Calculations on CrGaO3 [C2/c] with r2SCAN+U (on a learned potential's structures, which DFT didn't relax again where its forces were small, with any size correction from that potential's own relaxations) (remark: here with no correction for the supercell's size) yield a 3D percolation barrier for vacancy-mediated O migration of 1.68 eV.